First-principles data

According to MACE-MPA-0 (machine-learned potential), CrCo3 (space group Pmmn, #59) (cell parameters taken from CrRu3) has a bulk modulus B0 of 46 GPa.
At the PET-OMat-S (machine-learned potential) level, Ta2Ru5Co (space group P4/mmm, #123) shows a bulk modulus B0 of 262 GPa.